DFT (PBEsol) predicts that CsY2TlSe4 in #187 (uniaxial strain ε = -1% along [0001]) has a frequency of the lowest Γ-point optical mode (negative values denote imaginary frequencies) of 38.68 cm⁻¹, a mean high-frequency relative permittivity of 7.004, a static refractive index n(0) averaged over directions of 2.646 and a birefringence Δn (ne − no) of -0.096. Stillinger-Weber (force field) predicts that CdZn2S2Te in #156 has a frequency of the lowest Γ-point optical mode (negative values denote imaginary frequencies) of 66.64 cm⁻¹. r2SCAN meta-GGA gives Li2CdSnBr6 in #146 a frequency of the lowest Γ-point optical mode (negative values denote imaginary frequencies) of 50.86 cm⁻¹. PET-OMat-S (machine-learned potential) gives Ru2AgGa4 in #139 a frequency of the lowest Γ-point optical mode (negative values denote imaginary frequencies) of 52.20 cm⁻¹. MACE-MPA-0 (machine-learned potential) predicts that PtGeSi in F-43m has a frequency of the lowest Γ-point optical mode (negative values denote imaginary frequencies) of 70.99 cm⁻¹. DFT (PBEsol) gives Li2Tl2STe3 in #5 (+1% (001) biaxial strain, out-of-plane dimension fixed) a frequency of the lowest Γ-point optical mode (negative values denote imaginary frequencies) of 37.13 cm⁻¹. SevenNet-l3i5 (machine-learned potential) predicts that HfCoZn in #63 (uniaxial strain ε = +0.75% along [100]) has a frequency of the lowest Γ-point optical mode (negative values denote imaginary frequencies) of 89.04 cm⁻¹. r2SCAN meta-GGA gives K2PbGeBr6 in #146 a frequency of the lowest Γ-point optical mode (negative values denote imaginary frequencies) of 35.26 cm⁻¹. PET-OMAD-S (machine-learned potential) gives Zr2ZnAl in #65 a frequency of the lowest Γ-point optical mode (negative values denote imaginary frequencies) of -40.92 cm⁻¹. rev-vdW-DF2 gives NbRuAl2 in #123 a frequency of the lowest Γ-point optical mode (negative values denote imaginary frequencies) of 134.7 cm⁻¹. r2SCAN meta-GGA gives KN3 in P4/mmm a frequency of the lowest Γ-point optical mode (negative values denote imaginary frequencies) of 90.95 cm⁻¹. SevenNet-0 (machine-learned potential) predicts that BaLaTe2 in #166 ((0001) in-plane biaxial strain of -1%) has a frequency of the lowest Γ-point optical mode (negative values denote imaginary frequencies) of 56.26 cm⁻¹. HSE06 hybrid DFT gives Li3LaSb2 in #164 (at the lattice parameters of Li3LaBi2) a frequency of the lowest Γ-point optical mode (negative values denote imaginary frequencies) of 81.83 cm⁻¹. r2SCAN meta-GGA gives PbGe2S2Se in Cmc21 (on the lattice of PbSn2S2Se) a frequency of the lowest Γ-point optical mode (negative values denote imaginary frequencies) of 27.14 cm⁻¹. DFT (PBEsol) predicts that Ag2ZnPbS4 in #121 (3 GPa) has a frequency of the lowest Γ-point optical mode (negative values denote imaginary frequencies) of 34.69 cm⁻¹. optPBE-vdW predicts that LiTiRuSb in #216 has a frequency of the lowest Γ-point optical mode (negative values denote imaginary frequencies) of 185.6 cm⁻¹. PET-MAD-S 1.6 (machine-learned potential) gives Ge3Si2C3 in #42 a frequency of the lowest Γ-point optical mode (negative values denote imaginary frequencies) of 180.0 cm⁻¹. HISS+SOC predicts that chalcopyrite CuBSe2 (-4.5% (100) biaxial strain, out-of-plane dimension fixed) has a frequency of the lowest Γ-point optical mode (negative values denote imaginary frequencies) of 69.77 cm⁻¹. HISS gives Ge2Si5C in #25 a frequency of the lowest Γ-point optical mode (negative values denote imaginary frequencies) of 110.1 cm⁻¹. SevenNet-0 (machine-learned potential) predicts that TiW2Sn in #40 has a frequency of the lowest Γ-point optical mode (negative values denote imaginary frequencies) of 67.37 cm⁻¹. r2SCAN meta-GGA gives Ca2SeH2 in I4/mmm a frequency of the lowest Γ-point optical mode (negative values denote imaginary frequencies) of 116.1 cm⁻¹, a mean high-frequency relative permittivity of 5.017, a static refractive index n(0) averaged over directions of 2.240 and a birefringence Δn (ne − no) of 0.002. r2SCAN meta-GGA predicts that LiIrTe2 in P-3m1 (+6.75% shear strain between [11-20] and [1-100]) has a frequency of the lowest Γ-point optical mode (negative values denote imaginary frequencies) of 140.1 cm⁻¹. optB88-vdW gives VAu3 in #221 a frequency of the lowest Γ-point optical mode (negative values denote imaginary frequencies) of 71.66 cm⁻¹. DFT-LDA predicts that Sc2InAlN4 in Cmmm has a frequency of the lowest Γ-point optical mode (negative values denote imaginary frequencies) of 140.8 cm⁻¹.